Computed values

## orthorhombic ScTe₃ [Cmcm]
r²SCAN results
remark: doubtful: it includes the strain energy of another functional's geometry
enthalpy of formation: -0.80 eV atom⁻¹